Simulation summary

- ZrTiW<sub>2</sub>N<sub>2</sub> in No. 38: MACE-MPA-0 (machine-learned potential) formation energy per atom -0.74 eV per atom
- MgAs<sub>2</sub>O<sub>6</sub> in No. 162: TPSS volume per atom 10.3 Å³/atom
- Ag<sub>2</sub>GaBTeSe<sub>3</sub> in No. 1: HSE06 calculated electronic band gap 1.79 eV
- CrCu<sub>4</sub>In in No. 216: r2SCAN (remark: without LO-TO splitting) highest phonon wavenumber at q = 0 (without LO–TO splitting) 328 cm⁻¹
- ordered Mg<sub>0.75</sub>Cd<sub>0.25</sub>Te in No. 115: r²SCAN+D3(BJ)-ATM volume per atom 33.7 Å³/atom
- ordered VI<sub>1.25</sub>Br<sub>0.75</sub> in No. 8: HSE06+D3(BJ) (remark: not the ground state) net magnetization 1.00 Bohr magnetons per atom
- HgCd2STe2 in Cm: SCAN+rVV10 formation energy per atom -0.41 eV per atom
- CaSn<sub>2</sub> in No. 164, under uniaxial strain of +4.5% in the [11-20] direction, other dimensions fixed: HSE06 σ (uniaxial, tension positive) 2.983 GPa
- K<sub>2</sub>BaMnBr<sub>6</sub> in No. 164: HSE06 formation energy per atom -1.87 eV per atom
- NiAu in No. 129, P = 6 GPa: r2SCAN (remark: without LO-TO splitting) highest phonon wavenumber at q = 0 (without LO–TO splitting) 257 cm⁻¹
- MgB<sub>2</sub>SeS<sub>3</sub> in No. 8, +0.75% (100) biaxial strain: r2SCAN (remark: without LO-TO splitting) highest phonon wavenumber at q = 0 (without LO–TO splitting) 769 cm⁻¹
- Cd<sub>4</sub>SbAsBr<sub>2</sub> in No. 82: HSE06 theoretical density 4.968 g/cm^3, average nearest-neighbor distance 2.690 Å, a-axis lattice constant 6.355 Å, lattice parameter c 13.34 Å, average distance from the Br site to its 4 nearest neighbors 2.968 Å
- Mo<sub>2</sub>SnN in No. 160: PBEsol+DMFT largest persistent d-electron local moment in the paramagnet 0.160 μB, largest instantaneous d-shell moment m<sub>inst</sub> 1.783 μB, quasiparticle mass enhancement 1.145
- Y<sub>3</sub>GeTe<sub>2</sub> in No. 164: PET-OMAD-S (machine-learned potential) c<sub>44</sub> 53.90 GPa, Voigt-Reuss-Hill Poisson ratio ν<sub>VRH</sub> 0.271, longitudinal sound speed in the polycrystalline material 4.258 km/s, S-wave velocity of the polycrystalline material 2.388 km/s, elastic Debye temperature θ<sub>D</sub> 263.7 K
- Al<sub>6</sub>WO<sub>12</sub> in No. 148: HISS volume per atom 8.9 Å³/atom
- TiAu5 in Cmmm, at 5 GPa: EAM (force field) min. optical phonon freq. at Γ (imag. as negative) 72.97 cm⁻¹